Computed values

When La2Y3 (R-3m) is calculated with BEEF-vdW, the density of states within about 0.2 eV of the Fermi level is 1.411 states/eV per atom.
When Hf2MnO3 (P-62c) is calculated with r²SCAN (remark: doubtful), the spin polarisation near the Fermi level is 55.17 %.
When CsRbTe (P4/nmm) is calculated with r²SCAN, the volume is 56.0 Å³/atom.
We ran PBEsol on trigonal potassium hexahydridosilicate and found that its volume is 11.9 Å³/atom.
When a neutral Co-on-Ni antisite (next to 4 Co and 8 Fe) in Fe6Co3PtNi2 (Imm2) (36-atom cell, from the pure elements) is calculated with PET-OMat-S (machine-learned potential) (remark: doubtful: it relaxed to a cell whose proportions differ from the given one's by over 8%), the defect formation energy is 0.11 eV.
We ran r²SCAN on a (110)-cut slab of Sc2HfCu (thickness t ≈ 9 Å (ordered-cell indices), Au substitution at the outermost Cu sites) and found that its work function is 3.42 eV.
We ran PET-MAD-S 1.6 (machine-learned potential) on substitutional rhenium on the platinum site (Re_Pt) in Pt3In2 (P63/mmc) (substitution level 1/24) and found that its substitution energy is 2.70 eV.
When the MnGa12(001) surface (Im-3) (3.7 Å thick) is calculated with PBEsol, the mean distance to the nearest neighbour is 2.670 Å, the distance between the film's outermost nuclei is 2.850 Å and the shortest distance between two atoms is 2.633 Å.
We ran PBEsol on the (110) surface of CsPdBr3 (C2/c) (19.0 Å film) and found that its surface energy is 0.11 J/m2.
We ran PET-OMat-S (machine-learned potential) on VCrFe (P4/nmm) and found that its lowest optical phonon at the zone centre (negative if imaginary) is 129.1 cm⁻¹.
When Cu4MnTe2Se2 (C2) is calculated with TM, the net moment is 0.35 μB/atom.
We ran DD-RSH-CAM on substitutional cobalt on the boron site (Co_B) in zinc-blende boron nitride (Co doping level: 3.7%) (remark: doubtful) and found that its calculated widest gap near the Fermi level is 3.683 eV. Experimentally, undoped BN (cubic, F-43m) has a band gap of 6.1 eV (single crystal, indirect, absorption onset, reflectance and transmittance).
When Ti2Nb5Mo (I4/mmm) is calculated with r²SCAN, the density of states within about 0.4 eV of the Fermi level is 1.385 states/eV per atom.
We ran HSE06 on the Ta4CoSi(101) surface (P4/mcc) (7.7 Å thick) (remark: doubtful: it includes the strain energy of another functional's geometry) and found that its surface energy is 2.97 J/m2.
When the TiTaNbRu3(110) surface (P4mm) (8.6 Å thick) is calculated with HSE03, the calculated band gap is 0.00 eV.
We ran PBEsol+DMFT on substitutional manganese on the ruthenium site (Mn_Ru) (site 3 of 3) in Ru6RhAl7 (P4/mmm) (Mn doping level: 16.7%) and found that its largest lasting moment of a d shell in the paramagnet is 2.479 μB and its largest instantaneous moment of a d shell is 2.902 μB.